Computed values

At the PBE level, yttrium(III) telluride (space group No. 11) shows a calculated smallest direct gap of 0.29 eV.
According to r2SCAN, uranium oxysulfide (space group No. 129) has a calculated smallest direct gap of 0.24 eV.